Within r2SCAN+U+rVV10, InCrCl6 in C2, #5 is found to have a nearest neighbours (Cr–Cl) of 2.36 Å and a nearest neighbours (In–Cl) of 2.52 Å. Within r²SCAN, MoPd6Cu in P4/mmm, #123 is found to have a field gradient Vzz (Mo) of 1.67 ×10²¹ V/m², a field gradient's asymmetry (Mo) of 0.00, a quadrupole coupling size (Mo) of 0.891 MHz, a highest NQR line (Mo) of 0.267 MHz, a field gradient Vzz (Cu) of 1.21 ×10²¹ V/m² and a field gradient's asymmetry (Cu) of 0.00. YSc4Ag5 in P4/mmm, #123 was studied in r²SCAN, where its field gradient Vzz (Y) equals -3.86 ×10²¹ V/m² and its field gradient's asymmetry (Y) equals 0.00. Within r²SCAN, ScNiAl4 in Cmcm, #63 is found to have a quadrupole coupling size (Ni) of 8.40 MHz and a highest NQR line (Ni) of 4.76 MHz. SrGa3 in P6_3/mmc, #194 was studied in r²SCAN, where its resistivity times mean free path along worst axis equals 22.2 ×10⁻¹⁶ Ω m². Na2CrZr2Se6 in C2/m, #12 was studied in r²SCAN, where its mean spins with what they induce (Cr) equals 3.9 μB. Mg2Al2Te2Se3 in P-3m1, #164 was studied in r2SCAN+rVV10, where its electron density of states mass equals 0.94 m_e, its effective density of conduction states at 300 K equals 2.3e+19 per cm³, its distance to the next conduction band equals 0.12 eV, its hole mass equals 1.8 m_e, its hole density of states mass equals 5.1 m_e and its effective density of valence states at 300 K equals 2.9e+20 per cm³. CoIr4Ga3 in I4/mmm, #139 was studied in r²SCAN, where its mean Bader charge (Co) equals 0.56 e, its mean Bader charge (Ir) equals -0.81 e and its mean Bader charge (Ga) equals 0.90 e.